Mo1 O12 W4 (I4/mmm), vanadium substituting for tungsten, 1 in 8 by vdW-DF2 (remark: doubtful: it includes the strain energy of another functional's geometry) → substitution energy -1.2 eV
Ag1 Cu1 (P4/nmm) by r2SCAN+SOC (remark: doubtful: it includes the strain energy of another functional's geometry) → enthalpy of formation 0.0 eV/atom
Ge1 Mo2 Si3 (P4mm) by PBEsol → electronic DOS in a window of about ±0.4 eV centered on the Fermi energy 0.147 states/eV per atom
Ca1 Cu1 S2 Sc1 Te1 (Cmcm), V_{Sc}⁰, 36-atom cell, from the pure elements by PET-MAD-S 1.6+D3(BJ) (machine-learned potential) → energy of formation 5.9 eV
Pd2Al (Pnma), (001) surface, 15.6 Å film by HSE03 → calculated bandgap 0.0 eV
Pt2Al3 (P-3m1), Ga substituting for Pt, 1 in 18 by OFR2 → electronic DOS in a window of about ±0.4 eV centered on the Fermi energy 0.164 states/eV per atom
Li1 Ni2 P2 (I4/mmm), V_{P}⁰, 25-atom cell, from the pure elements by r2SCAN → energy of formation 2.6 eV
C1 Mo1 N4 Nb4 (P3m1), Nb_{Mo}⁰, 40-atom cell by PBEsol → electronic DOS in a window of about ±0.4 eV centered on the Fermi energy 0.206 states/eV per atom